[r²SCAN] amorphous multicomponent oxide with In, Ga and Zn cations in a mole ratio of 2:3:1, In atom (bonded to 5 O; to 4 O without the defect; 3.87 Å from the defect) at an O vacancy (charge +2; the missing O was bonded to 1 In and 2 Ga; nearest metals Ga at 1.9 Å, Ga at 2.3 Å, In at 2.5 Å, In at 3.0 Å and Ga at 3.2 Å) (remark: not checked against measurements; a learned potential made the glass; without the cell's charged background, about 0.2 eV higher per unit of positive charge; with the core hole its sign may differ): initial-state In 1s core-level binding energy shift relative to the In average in the defect-free film = 0.38 eV, initial-state In 1s core-level binding energy shift relative to the same atom in the defect-free structure = 0.20 eV